* In2GaTe3 [P-3m1], Ge substituting for Ga, 1 in 4: WC density of states within about 0.4 eV of the Fermi energy 0.442 states/eV per atom